Q: What does vdW-DF-cx give for cubic potassium tantalum oxide in Pm-3m (started as R3c)?
A: The computed band gap E_g is 2.13 eV.
Experimentally, it has a band gap of 3.6 eV (perovskite).